Relaxed structures from a DFT study of H2O2 adsorbed on bare Ni(111)

They can include metastable forms and reference structures, such as a clean host or a free molecule. Learned potentials proposed many of the starting structures, and made any amorphous part.

A slab (H2Ni64O2, net moment 50.2 μB), relaxed in r2SCAN+rVV10 with the first 32 atoms held:
68
Lattice="9.8011 0 0 -4.9006 8.488 0 0 0 23" pbc="T T F"
Ni 0 1.415 5
Ni 2.45 1.415 5
Ni 4.901 1.415 5
Ni 7.351 1.415 5
Ni -1.225 3.537 5
Ni 1.225 3.537 5
Ni 3.675 3.537 5
Ni 6.126 3.537 5
Ni -2.45 5.659 5
Ni 0 5.659 5
Ni 2.45 5.659 5
Ni 4.901 5.659 5
Ni -3.675 7.781 5
Ni -1.225 7.781 5
Ni 1.225 7.781 5
Ni 3.675 7.781 5
Ni 1.225 0.707 7.001
Ni 3.675 0.707 7.001
Ni 6.126 0.707 7.001
Ni 8.576 0.707 7.001
Ni 0 2.829 7.001
Ni 2.45 2.829 7.001
Ni 4.901 2.829 7.001
Ni 7.351 2.829 7.001
Ni -1.225 4.951 7.001
Ni 1.225 4.951 7.001
Ni 3.675 4.951 7.001
Ni 6.126 4.951 7.001
Ni -2.45 7.073 7.001
Ni 0 7.073 7.001
Ni 2.45 7.073 7.001
Ni 4.901 7.073 7.001
Ni -1.214 2.115 8.99
Ni 1.239 2.114 8.992
Ni 3.688 2.114 8.992
Ni 6.14 2.116 8.991
Ni -2.437 4.246 9.013
Ni 0.011 4.237 8.989
Ni 2.463 4.237 8.99
Ni 4.916 4.237 8.99
Ni -3.655 6.353 9.01
Ni -1.221 6.353 9.013
Ni 1.237 6.36 8.986
Ni 3.689 6.359 8.986
Ni -4.888 8.478 8.985
Ni -2.437 8.478 8.985
Ni 0.013 8.479 8.984
Ni 2.463 8.479 8.992
Ni 0.022 1.4 10.977
Ni 2.471 1.403 10.977
Ni 4.92 1.401 10.978
Ni 7.371 1.4 10.976
Ni -1.192 3.508 10.968
Ni 1.25 3.523 10.976
Ni 3.694 3.524 10.978
Ni 6.135 3.511 10.971
Ni 0.042 5.646 10.963
Ni 2.472 5.647 10.976
Ni 4.903 5.647 10.963
Ni -3.662 7.785 10.961
Ni -1.196 7.787 10.959
Ni 1.245 7.768 10.978
Ni 3.696 7.768 10.976
Ni -2.429 5.647 11.093
O -2.506 5.579 13.149
H -0.866 6.554 13.129
H -3.198 6.207 13.422
O -1.337 6.101 13.866

A slab (H2Ni64O2, net moment 50.2 μB), relaxed in r2SCAN+rVV10 with the first 32 atoms held:
68
Lattice="9.8011 0 0 -4.9006 8.488 0 0 0 23" pbc="T T F"
Ni 0 1.415 5
Ni 2.45 1.415 5
Ni 4.901 1.415 5
Ni 7.351 1.415 5
Ni -1.225 3.537 5
Ni 1.225 3.537 5
Ni 3.675 3.537 5
Ni 6.126 3.537 5
Ni -2.45 5.659 5
Ni 0 5.659 5
Ni 2.45 5.659 5
Ni 4.901 5.659 5
Ni -3.675 7.781 5
Ni -1.225 7.781 5
Ni 1.225 7.781 5
Ni 3.675 7.781 5
Ni 1.225 0.707 7.001
Ni 3.675 0.707 7.001
Ni 6.126 0.707 7.001
Ni 8.576 0.707 7.001
Ni 0 2.829 7.001
Ni 2.45 2.829 7.001
Ni 4.901 2.829 7.001
Ni 7.351 2.829 7.001
Ni -1.225 4.951 7.001
Ni 1.225 4.951 7.001
Ni 3.675 4.951 7.001
Ni 6.126 4.951 7.001
Ni -2.45 7.073 7.001
Ni 0 7.073 7.001
Ni 2.45 7.073 7.001
Ni 4.901 7.073 7.001
Ni -1.211 2.115 8.99
Ni 1.236 2.116 8.991
Ni 3.688 2.115 8.992
Ni 6.138 2.114 8.992
Ni -2.435 4.237 8.989
Ni 0.013 4.247 9.013
Ni 2.461 4.238 8.99
Ni 4.913 4.237 8.99
Ni -3.662 6.36 8.987
Ni -1.204 6.354 9.012
Ni 1.231 6.353 9.011
Ni 3.687 6.36 8.985
Ni -4.888 8.479 8.992
Ni -2.439 8.479 8.984
Ni 0.013 8.478 8.984
Ni 2.463 8.478 8.985
Ni 0.019 1.401 10.976
Ni 2.47 1.401 10.977
Ni 4.92 1.403 10.976
Ni 7.369 1.4 10.977
Ni -1.218 3.509 10.968
Ni 1.256 3.512 10.972
Ni 3.698 3.524 10.977
Ni 6.142 3.524 10.976
Ni -2.451 5.646 10.964
Ni 2.488 5.647 10.963
Ni 4.92 5.648 10.976
Ni -3.655 7.769 10.977
Ni -1.214 7.789 10.957
Ni 1.252 7.785 10.96
Ni 3.695 7.769 10.976
Ni 0.019 5.648 11.092
O 0.102 5.595 13.148
H -1.523 6.596 13.133
H 0.8 6.22 13.411
O -1.06 6.132 13.868

A slab (H2Ni64O2, net moment 50.2 μB), relaxed in r2SCAN+rVV10 with the first 32 atoms held:
68
Lattice="9.8011 0 0 -4.9006 8.488 0 0 0 23" pbc="T T F"
Ni 0 1.415 5
Ni 2.45 1.415 5
Ni 4.901 1.415 5
Ni 7.351 1.415 5
Ni -1.225 3.537 5
Ni 1.225 3.537 5
Ni 3.675 3.537 5
Ni 6.126 3.537 5
Ni -2.45 5.659 5
Ni 0 5.659 5
Ni 2.45 5.659 5
Ni 4.901 5.659 5
Ni -3.675 7.781 5
Ni -1.225 7.781 5
Ni 1.225 7.781 5
Ni 3.675 7.781 5
Ni 1.225 0.707 7.001
Ni 3.675 0.707 7.001
Ni 6.126 0.707 7.001
Ni 8.576 0.707 7.001
Ni 0 2.829 7.001
Ni 2.45 2.829 7.001
Ni 4.901 2.829 7.001
Ni 7.351 2.829 7.001
Ni -1.225 4.951 7.001
Ni 1.225 4.951 7.001
Ni 3.675 4.951 7.001
Ni 6.126 4.951 7.001
Ni -2.45 7.073 7.001
Ni 0 7.073 7.001
Ni 2.45 7.073 7.001
Ni 4.901 7.073 7.001
Ni -1.21 2.116 8.991
Ni 1.237 2.115 8.99
Ni 3.689 2.114 8.992
Ni 6.139 2.114 8.992
Ni -2.435 4.237 8.99
Ni 0.014 4.247 9.013
Ni 2.462 4.238 8.989
Ni 4.914 4.237 8.99
Ni -3.661 6.36 8.986
Ni -1.204 6.354 9.01
Ni 1.23 6.354 9.013
Ni 3.688 6.36 8.986
Ni -4.888 8.479 8.992
Ni -2.438 8.479 8.985
Ni 0.013 8.478 8.985
Ni 2.464 8.479 8.983
Ni 0.02 1.401 10.976
Ni 2.472 1.4 10.977
Ni 4.921 1.403 10.976
Ni 7.371 1.401 10.978
Ni -1.216 3.512 10.971
Ni 1.259 3.509 10.969
Ni 3.701 3.523 10.976
Ni 6.144 3.524 10.978
Ni -2.448 5.647 10.963
Ni 2.492 5.647 10.964
Ni 4.922 5.648 10.976
Ni -3.655 7.769 10.976
Ni -1.212 7.785 10.961
Ni 1.254 7.788 10.958
Ni 3.695 7.769 10.977
Ni 0.022 5.648 11.093
O -0.057 5.586 13.149
H 1.566 6.59 13.134
H -0.755 6.21 13.416
O 1.105 6.121 13.868

A slab (H2Ni64O2, net moment 50.2 μB), relaxed in r2SCAN+rVV10 with the first 32 atoms held:
68
Lattice="9.8011 0 0 -4.9006 8.488 0 0 0 23" pbc="T T F"
Ni 0 1.415 5
Ni 2.45 1.415 5
Ni 4.901 1.415 5
Ni 7.351 1.415 5
Ni -1.225 3.537 5
Ni 1.225 3.537 5
Ni 3.675 3.537 5
Ni 6.126 3.537 5
Ni -2.45 5.659 5
Ni 0 5.659 5
Ni 2.45 5.659 5
Ni 4.901 5.659 5
Ni -3.675 7.781 5
Ni -1.225 7.781 5
Ni 1.225 7.781 5
Ni 3.675 7.781 5
Ni 1.225 0.707 7.001
Ni 3.675 0.707 7.001
Ni 6.126 0.707 7.001
Ni 8.576 0.707 7.001
Ni 0 2.829 7.001
Ni 2.45 2.829 7.001
Ni 4.901 2.829 7.001
Ni 7.351 2.829 7.001
Ni -1.225 4.951 7.001
Ni 1.225 4.951 7.001
Ni 3.675 4.951 7.001
Ni 6.126 4.951 7.001
Ni -2.45 7.073 7.001
Ni 0 7.073 7.001
Ni 2.45 7.073 7.001
Ni 4.901 7.073 7.001
Ni -1.216 2.113 8.968
Ni 1.248 2.104 8.998
Ni 3.685 2.103 8.992
Ni 6.122 2.101 9.014
Ni -2.435 4.24 8.976
Ni 2.455 4.236 8.978
Ni 4.912 4.233 8.988
Ni 0.008 4.253 8.998
Ni -3.655 6.366 8.981
Ni -1.204 6.39 9.039
Ni 1.224 6.366 8.992
Ni 3.683 6.361 8.989
Ni -4.887 8.483 8.976
Ni -2.411 8.476 9.037
Ni 0.005 8.479 9.028
Ni 2.442 8.471 9.014
Ni 1.234 3.521 10.948
Ni -0.005 1.403 10.954
Ni 7.387 1.415 10.964
Ni 2.391 1.461 11.015
Ni 4.966 1.473 11.038
Ni -1.221 3.508 10.951
Ni 6.151 3.54 10.968
Ni 3.695 3.579 10.952
Ni -2.485 5.612 10.954
Ni 0.027 5.555 11.013
Ni 2.514 5.626 10.954
Ni 4.919 5.65 10.979
Ni -3.715 7.745 10.956
Ni 1.323 7.778 11.041
Ni 3.707 7.771 10.968
Ni -1.279 7.731 11.203
O 3.649 0.882 12.347
O 0.143 6.937 12.348
H 3.584 1.008 13.298
H 0.205 6.837 13.302

A slab (H2Ni64O2, net moment 39.6 μB), relaxed in rev-vdW-DF2 with the first 32 atoms held:
68
Lattice="9.8913 0 0 -4.9457 8.5661 0 0 0 23.2116" pbc="T T F"
Ni 0 1.428 5.046
Ni 2.472 1.428 5.046
Ni 4.946 1.428 5.046
Ni 7.419 1.428 5.046
Ni -1.236 3.57 5.046
Ni 1.236 3.57 5.046
Ni 3.709 3.57 5.046
Ni 6.182 3.57 5.046
Ni -2.473 5.711 5.046
Ni 0 5.711 5.046
Ni 2.473 5.711 5.046
Ni 4.946 5.711 5.046
Ni -3.709 7.853 5.046
Ni -1.236 7.853 5.046
Ni 1.236 7.853 5.046
Ni 3.709 7.853 5.046
Ni 1.236 0.714 7.065
Ni 3.709 0.714 7.065
Ni 6.182 0.714 7.065
Ni 8.655 0.714 7.065
Ni 0 2.855 7.065
Ni 2.472 2.855 7.065
Ni 4.946 2.855 7.065
Ni 7.419 2.855 7.065
Ni -1.236 4.997 7.065
Ni 1.236 4.997 7.065
Ni 3.709 4.997 7.065
Ni 6.182 4.997 7.065
Ni -2.473 7.138 7.065
Ni 0 7.138 7.065
Ni 2.473 7.138 7.065
Ni 4.946 7.138 7.065
Ni -1.231 2.14 9.076
Ni 1.238 2.139 9.075
Ni 3.713 2.139 9.078
Ni 6.186 2.138 9.079
Ni -2.469 4.28 9.075
Ni 0.004 4.291 9.101
Ni 2.476 4.28 9.074
Ni 4.949 4.281 9.078
Ni -3.705 6.424 9.072
Ni -1.224 6.416 9.098
Ni 1.23 6.416 9.098
Ni 3.712 6.424 9.073
Ni -4.942 8.563 9.078
Ni -2.47 8.562 9.073
Ni 0.003 8.563 9.071
Ni 2.479 8.562 9.072
Ni 0.003 1.423 11.074
Ni 2.476 1.422 11.075
Ni 4.949 1.426 11.076
Ni 7.422 1.423 11.076
Ni -1.245 3.554 11.068
Ni 1.253 3.55 11.065
Ni 3.716 3.565 11.076
Ni 6.182 3.565 11.076
Ni -2.489 5.708 11.062
Ni 2.496 5.707 11.063
Ni 4.949 5.71 11.074
Ni -3.707 7.85 11.076
Ni 3.711 7.85 11.078
Ni -1.24 7.866 11.061
Ni 1.247 7.867 11.059
Ni 0.004 5.707 11.188
O -0.103 5.636 13.24
H 1.535 6.658 13.273
H -0.834 6.247 13.492
O 1.035 6.224 14.015

A slab (H2Ni64O2, net moment 40.7 μB), relaxed in vdW-DF2 with the first 32 atoms held:
68
Lattice="10.2343 0 0 -5.1172 8.8632 0 0 0 24.0166" pbc="T T F"
Ni 0 1.478 5.221
Ni 2.558 1.478 5.221
Ni 5.118 1.478 5.221
Ni 7.676 1.478 5.221
Ni -1.279 3.693 5.221
Ni 1.279 3.693 5.221
Ni 3.837 3.693 5.221
Ni 6.397 3.693 5.221
Ni -2.558 5.909 5.221
Ni 0 5.909 5.221
Ni 2.558 5.909 5.221
Ni 5.118 5.909 5.221
Ni -3.837 8.125 5.221
Ni -1.279 8.125 5.221
Ni 1.279 8.125 5.221
Ni 3.837 8.125 5.221
Ni 1.279 0.738 7.31
Ni 3.837 0.738 7.31
Ni 6.397 0.738 7.31
Ni 8.955 0.738 7.31
Ni 0 2.954 7.31
Ni 2.558 2.954 7.31
Ni 5.118 2.954 7.31
Ni 7.676 2.954 7.31
Ni -1.279 5.17 7.31
Ni 1.279 5.17 7.31
Ni 3.837 5.17 7.31
Ni 6.397 5.17 7.31
Ni -2.558 7.386 7.31
Ni 0 7.386 7.31
Ni 2.558 7.386 7.31
Ni 5.118 7.386 7.31
Ni 7.681 -0.001 9.367
Ni -1.271 2.24 9.414
Ni 1.28 2.221 9.377
Ni 3.836 2.217 9.383
Ni 6.402 2.217 9.38
Ni -2.546 4.438 9.402
Ni -0.002 4.448 9.424
Ni 2.558 4.447 9.396
Ni 5.12 4.438 9.376
Ni -3.816 6.636 9.415
Ni 1.265 6.63 9.441
Ni 3.819 6.636 9.41
Ni -2.558 8.853 9.375
Ni -0.003 8.858 9.37
Ni 5.118 8.856 9.369
Ni -1.256 6.624 9.458
Ni 0.009 1.448 11.448
Ni 7.674 1.473 11.445
Ni 1.319 3.606 11.413
Ni 3.85 3.675 11.442
Ni 6.345 3.668 11.425
Ni 5.099 5.916 11.443
Ni -3.852 8.15 11.447
Ni 3.85 8.149 11.436
Ni -1.292 8.197 11.433
Ni 1.284 8.223 11.407
Ni 2.563 1.47 11.452
Ni 5.111 1.491 11.454
Ni -1.278 3.578 11.528
Ni -2.674 5.972 11.539
Ni 2.628 5.927 11.565
Ni 0.084 6.03 11.709
O -1.395 5.108 12.797
O 1.502 5.812 13.167
H 1.617 6.585 13.746
H -1.366 5.074 13.767

A slab (H2Ni64O2, net moment 41.9 μB), relaxed in RPBE with the first 32 atoms held:
68
Lattice="10.0491 0 0 -5.0245 8.7028 0 0 0 23.5819" pbc="T T F"
Ni 0 1.451 5.126
Ni 2.512 1.451 5.126
Ni 5.025 1.451 5.126
Ni 7.537 1.451 5.126
Ni -1.256 3.627 5.126
Ni 1.256 3.627 5.126
Ni 3.768 3.627 5.126
Ni 6.281 3.627 5.126
Ni -2.512 5.802 5.126
Ni 0 5.802 5.126
Ni 2.512 5.802 5.126
Ni 5.025 5.802 5.126
Ni -3.768 7.978 5.126
Ni -1.256 7.978 5.126
Ni 1.256 7.978 5.126
Ni 3.768 7.978 5.126
Ni 1.256 0.725 7.178
Ni 3.768 0.725 7.178
Ni 6.281 0.725 7.178
Ni 8.793 0.725 7.178
Ni 0 2.901 7.178
Ni 2.512 2.901 7.178
Ni 5.025 2.901 7.178
Ni 7.537 2.901 7.178
Ni -1.256 5.076 7.178
Ni 1.256 5.076 7.178
Ni 3.768 5.076 7.178
Ni 6.281 5.076 7.178
Ni -2.512 7.252 7.178
Ni 0 7.252 7.178
Ni 2.512 7.252 7.178
Ni 5.025 7.252 7.178
Ni -1.248 2.173 9.218
Ni 1.261 2.172 9.217
Ni 3.774 2.172 9.22
Ni 6.287 2.171 9.22
Ni -2.505 4.347 9.216
Ni 2.518 4.348 9.216
Ni 5.031 4.348 9.219
Ni 0.006 4.359 9.245
Ni -3.762 6.524 9.214
Ni -1.241 6.517 9.241
Ni 1.252 6.517 9.242
Ni 3.774 6.525 9.214
Ni -5.019 8.698 9.219
Ni -2.507 8.697 9.215
Ni 0.006 8.698 9.214
Ni 2.52 8.698 9.214
Ni 0.009 1.443 11.242
Ni 2.521 1.443 11.243
Ni 5.034 1.446 11.244
Ni 7.546 1.443 11.244
Ni -1.259 3.609 11.237
Ni 1.278 3.606 11.234
Ni 3.781 3.619 11.243
Ni 6.287 3.62 11.244
Ni -2.522 5.796 11.231
Ni 2.539 5.796 11.233
Ni 5.034 5.798 11.243
Ni -3.76 7.972 11.244
Ni -1.254 7.988 11.231
Ni 1.272 7.988 11.23
Ni 3.776 7.972 11.245
Ni 0.01 5.798 11.37
O -0.134 5.714 13.576
H 1.491 6.74 13.677
H -0.873 6.327 13.775
O 0.956 6.327 14.396

A slab (H2Ni64O2, net moment 40.4 μB), relaxed in rev-vdW-DF2 with the first 32 atoms held:
68
Lattice="9.8913 0 0 -4.9457 8.5661 0 0 0 23.2116" pbc="T T F"
Ni 0 1.428 5.046
Ni 2.472 1.428 5.046
Ni 4.946 1.428 5.046
Ni 7.419 1.428 5.046
Ni -1.236 3.57 5.046
Ni 1.236 3.57 5.046
Ni 3.709 3.57 5.046
Ni 6.182 3.57 5.046
Ni -2.473 5.711 5.046
Ni 0 5.711 5.046
Ni 2.473 5.711 5.046
Ni 4.946 5.711 5.046
Ni -3.709 7.853 5.046
Ni -1.236 7.853 5.046
Ni 1.236 7.853 5.046
Ni 3.709 7.853 5.046
Ni 1.236 0.714 7.065
Ni 3.709 0.714 7.065
Ni 6.182 0.714 7.065
Ni 8.655 0.714 7.065
Ni 0 2.855 7.065
Ni 2.472 2.855 7.065
Ni 4.946 2.855 7.065
Ni 7.419 2.855 7.065
Ni -1.236 4.997 7.065
Ni 1.236 4.997 7.065
Ni 3.709 4.997 7.065
Ni 6.182 4.997 7.065
Ni -2.473 7.138 7.065
Ni 0 7.138 7.065
Ni 2.473 7.138 7.065
Ni 4.946 7.138 7.065
Ni 0.002 -0.001 9.062
Ni 1.255 2.128 9.099
Ni 3.713 2.133 9.086
Ni 6.172 2.127 9.098
Ni -1.232 2.161 9.094
Ni -2.465 4.283 9.076
Ni -0.002 4.282 9.076
Ni 2.474 4.282 9.064
Ni 4.951 4.282 9.064
Ni -3.687 6.411 9.096
Ni -1.232 6.434 9.111
Ni 1.222 6.41 9.097
Ni 3.714 6.424 9.068
Ni -2.468 8.565 9.077
Ni 0.002 8.564 9.078
Ni 2.477 8.565 9.062
Ni 1.27 3.563 11.048
Ni 6.156 3.564 11.047
Ni -3.757 7.843 11.049
Ni -0.008 1.41 11.065
Ni 7.435 1.411 11.064
Ni 2.419 1.456 11.137
Ni 5.009 1.454 11.14
Ni -1.231 3.504 11.127
Ni 3.712 3.609 11.05
Ni -2.537 5.73 11.133
Ni 0.073 5.726 11.133
Ni 2.498 5.713 11.07
Ni 4.93 5.713 11.07
Ni -1.232 7.834 11.098
Ni 1.291 7.841 11.05
Ni 3.712 7.849 11.071
O 3.711 0.719 12.412
O -1.234 4.99 12.401
H 3.699 0.718 13.384
H -1.241 4.958 13.374

A slab (H2Ni64O2, net moment 40.7 μB), relaxed in vdW-DF2 with the first 32 atoms held:
68
Lattice="10.2343 0 0 -5.1172 8.8632 0 0 0 24.0166" pbc="T T F"
Ni 0 1.478 5.221
Ni 2.558 1.478 5.221
Ni 5.118 1.478 5.221
Ni 7.676 1.478 5.221
Ni -1.279 3.693 5.221
Ni 1.279 3.693 5.221
Ni 3.837 3.693 5.221
Ni 6.397 3.693 5.221
Ni -2.558 5.909 5.221
Ni 0 5.909 5.221
Ni 2.558 5.909 5.221
Ni 5.118 5.909 5.221
Ni -3.837 8.125 5.221
Ni -1.279 8.125 5.221
Ni 1.279 8.125 5.221
Ni 3.837 8.125 5.221
Ni 1.279 0.738 7.31
Ni 3.837 0.738 7.31
Ni 6.397 0.738 7.31
Ni 8.955 0.738 7.31
Ni 0 2.954 7.31
Ni 2.558 2.954 7.31
Ni 5.118 2.954 7.31
Ni 7.676 2.954 7.31
Ni -1.279 5.17 7.31
Ni 1.279 5.17 7.31
Ni 3.837 5.17 7.31
Ni 6.397 5.17 7.31
Ni -2.558 7.386 7.31
Ni 0 7.386 7.31
Ni 2.558 7.386 7.31
Ni 5.118 7.386 7.31
Ni 0 0.002 9.369
Ni 2.564 0 9.395
Ni 7.677 0.001 9.37
Ni -1.277 2.241 9.409
Ni 1.298 2.202 9.418
Ni 3.839 2.203 9.407
Ni 6.381 2.2 9.418
Ni -2.549 4.435 9.394
Ni -0.008 4.434 9.394
Ni 2.557 4.431 9.374
Ni 5.122 4.431 9.373
Ni -3.814 6.635 9.413
Ni 1.258 6.632 9.414
Ni 3.84 6.649 9.377
Ni -1.277 6.658 9.439
Ni -0.003 8.862 9.395
Ni -0.015 1.456 11.447
Ni 7.694 1.456 11.446
Ni 1.318 3.691 11.427
Ni 3.837 3.746 11.429
Ni 6.359 3.692 11.425
Ni -3.905 8.116 11.428
Ni 1.348 8.114 11.43
Ni 2.467 1.524 11.543
Ni 5.212 1.52 11.546
Ni -1.277 3.592 11.527
Ni -2.664 5.949 11.536
Ni 0.107 5.943 11.536
Ni 2.588 5.915 11.453
Ni 5.091 5.915 11.454
Ni -1.278 8.088 11.486
Ni 3.838 8.123 11.45
O 3.836 0.75 12.807
O -1.281 5.164 12.79
H 3.829 0.731 13.777
H -1.285 5.136 13.76

A slab (H2Ni64O2, net moment 42.7 μB), relaxed in RPBE with the first 32 atoms held:
68
Lattice="10.0491 0 0 -5.0245 8.7028 0 0 0 23.5819" pbc="T T F"
Ni 0 1.451 5.126
Ni 2.512 1.451 5.126
Ni 5.025 1.451 5.126
Ni 7.537 1.451 5.126
Ni -1.256 3.627 5.126
Ni 1.256 3.627 5.126
Ni 3.768 3.627 5.126
Ni 6.281 3.627 5.126
Ni -2.512 5.802 5.126
Ni 0 5.802 5.126
Ni 2.512 5.802 5.126
Ni 5.025 5.802 5.126
Ni -3.768 7.978 5.126
Ni -1.256 7.978 5.126
Ni 1.256 7.978 5.126
Ni 3.768 7.978 5.126
Ni 1.256 0.725 7.178
Ni 3.768 0.725 7.178
Ni 6.281 0.725 7.178
Ni 8.793 0.725 7.178
Ni 0 2.901 7.178
Ni 2.512 2.901 7.178
Ni 5.025 2.901 7.178
Ni 7.537 2.901 7.178
Ni -1.256 5.076 7.178
Ni 1.256 5.076 7.178
Ni 3.768 5.076 7.178
Ni 6.281 5.076 7.178
Ni -2.512 7.252 7.178
Ni 0 7.252 7.178
Ni 2.512 7.252 7.178
Ni 5.025 7.252 7.178
Ni -1.249 2.196 9.238
Ni 1.278 2.161 9.244
Ni 3.775 2.165 9.229
Ni 6.27 2.159 9.242
Ni 2.515 4.349 9.205
Ni 5.032 4.349 9.204
Ni -2.501 4.35 9.219
Ni -0.001 4.35 9.22
Ni -3.742 6.512 9.24
Ni 1.242 6.511 9.241
Ni 3.775 6.526 9.209
Ni -5.02 8.701 9.203
Ni -2.505 8.7 9.22
Ni 0.004 8.7 9.22
Ni 2.518 8.701 9.203
Ni -1.25 6.537 9.258
Ni -0.004 1.432 11.233
Ni 7.557 1.432 11.232
Ni 1.297 3.616 11.217
Ni 6.253 3.616 11.214
Ni 3.774 3.669 11.218
Ni 2.54 5.803 11.238
Ni 5.013 5.803 11.239
Ni -3.816 7.964 11.217
Ni 1.318 7.962 11.218
Ni 3.775 7.973 11.238
Ni 2.462 1.477 11.314
Ni 5.092 1.474 11.316
Ni -1.247 3.559 11.303
Ni -2.573 5.819 11.308
Ni 0.075 5.816 11.309
Ni -1.248 7.963 11.272
O 3.772 0.732 12.622
O -1.253 5.067 12.611
H 3.759 0.728 13.592
H -1.263 5.037 13.58
